Computed values

| compound | functional | remark | thermochemical threshold energy at 0 K [eV] |
|---|---|---|---|
| gas-phase dissociative ionization e⁻ + NbF4(OtBu) → NbF3(OtBu)⁺ + F + 2 e⁻ | B2GP-PLYP-D3(BJ)//ωB97X-D3(BJ) | not checked against measurements | 12.06 |
| the gas-phase dissociative ionization e⁻ + SnCl3(O2CH) → SnCl2(O2CH)⁺ + Cl + 2 e⁻ | CCSD(T)//ωB97X-D3(BJ) | not checked against measurements | 11.41 |